Calculations on GeHfO<sub>8</sub>SiSn (space group C2, no. 5) with MACE-MPA-0 (machine-learned potential) (remark: doubtful: the cell and its end members may not have kept one structure) yield a ΔH<sub>mix</sub> relative to Sn<sub>2</sub>GeSiO<sub>8</sub> (C2) and Hf<sub>2</sub>GeSiO<sub>8</sub> (C2) of 4.897 meV atom⁻¹.